Calculations on SrYAuSe2S (Pm, No. 6) with GGA-PBEsol (remark: doubtful: the cell and its end members may not have kept one structure) yield an excess enthalpy over a mechanical mixture of P21/m SrYAuSe3 and P21/m SrYAuS3 of 17.68 meV per atom.
Calculations on Sr2Y2Au2SeS5 (Pm) with SOGGA11 yield an excess enthalpy over a mechanical mixture of P21/m SrYAuSe3 and P21/m SrYAuS3 of 11.95 meV per atom.